Simulation summary

Compound; Space group; System; Functional; Result
Cd₅SeSnTe₅; No. 8; -; r²SCAN; "density 6.938 g/cm³; mean distance to the nearest neighbour 2.976 Å; lattice constant a 22.23 Å; lattice constant b 4.295 Å; lattice constant c 7.434 Å; β of the conventional cell 109.5 °"
CaMnO2; Pmmn; at 2 GPa; r²SCAN; "density 4.361 g/cm³; mean distance to the nearest neighbour 2.234 Å; mean distance from the Mn site to its 2 nearest neighbours 2.188 Å"
GaLiSe₄Sn; No. 82; -; HSE06; "density 4.508 g/cm³; mean distance to the nearest neighbour 2.460 Å; lattice constant a 5.907 Å; lattice constant c 10.79 Å; mean distance from the Li site to its 4 nearest neighbours 2.582 Å"
NbMoIr2Co4; Amm2; -; r²SCAN; "density 13.04 g/cm³; mean distance to the nearest neighbour 2.570 Å; lattice constant a 4.232 Å; lattice constant b 5.331 Å; lattice constant c 9.133 Å; mean distance from the Nb site to its 12 nearest neighbours 2.647 Å"